With WC, we obtain for Cd1 Se4 Sn3(10-10) surface (No. 166) (3.6 Å thick film) (remark: doubtful: the gap is so narrow that the bands may be crossed or inverted) a calculated band gap of 0.07 eV.
With rev-vdW-DF2, we obtain for Cl2 S1 Sn1 Zn1 (No. 63) a formation energy of -1.00 eV per atom.
Calculations on the neutral potassium self-interstitial (K_{i}) in K1 Se1 (No. 189) (36 atoms per supercell) with r2SCAN+D3(BJ)-ATM (remark: doubtful: the moment doesn't fit the electron count, so bands are partly filled on this k-mesh) yield a net spin moment of the cell of 0.765 μB and a largest spin moment on one atom of 0.043 μB.
Calculations on Mg2V2O7 (C2/m) with HSE06 yield a calculated band gap of 4.15 eV.
With HSE06, we obtain for strontium at the lanthanum position (Sr_{La}) in C1 Co1 La1 (No. 131) (1/8 substitution) (remark: doubtful: it includes the strain energy of another functional's geometry) a substitution energy of 1.55 eV.
With r²SCAN, we obtain for the (100) surface of Co6Pd (I4/mmm) (5.1 Å film) (remark: doubtful: the cells may differ in a second way, such as a distortion that only some of them made, so their differences needn't come from the stated change) a work function of 4.51 eV.
Calculations on Ni7 Pt3(110) surface (No. 25) (8.4 Å thick film) with HSE06 (remark: doubtful: it includes the strain energy of another functional's geometry) yield a surface energy of 1.22 J/m².
With LDA, we obtain for a neutral vacancy on the iodine sublattice (V_{I}) (site 2 of 3) in Ag1 I5 Na4 (No. 166) (30-atom cell, μi = μi(pure element)) (remark: doubtful: it includes the strain energy of another functional's geometry) a formation energy of 3.97 eV.
Calculations on the (010) surface of CaMg5Cu2 (Immm) (12.3 Å film) with r²SCAN yield a work function of 3.39 eV.
With PBEsol, we obtain for Co2 Cu1 Ge2 (No. 13) (remark: doubtful: it relaxed to a cell whose proportions differ from the given one's by over 8%) a density of states within about 0.4 eV of the Fermi level of 0.605 states/eV per atom, a spin polarisation near the Fermi level of -4.28 % and a largest spin moment on one atom of 0.268 μB.
Calculations on IrZn2Ge (P63/mmc) with v2-sregTM yield a density of states within about 0.2 eV of the Fermi level of 0.193 states/eV per atom.
With SOGGA, we obtain for Co1 F2 O6 S2 (No. 147) a magnetic moment of 0.27 μB per atom.